silver(I) nitrite (space group #44), sheet, 3-layer slab
functional: r²SCAN+D3(BJ)
mean distance to the nearest neighbour: 1.478 Å
height between the outermost atoms: 8.870 Å
mean spacing of the layers: 3.325 Å

TiW2 (space group #164), (0001)-oriented surface, 13.7 Å thick film
functional: PBEsol
mean distance to the nearest neighbour: 2.628 Å
distance between the film's outermost nuclei: 12.19 Å
shortest distance between two atoms: 2.454 Å